Calculated properties

formula & symmetry & method & magnetic moment [μB/atom] \\
\hline
orthorhombic Cu$_{2}$NiO$_{4}$ & Fdd2, orthorhombic & r²SCAN+U & 0.0 \\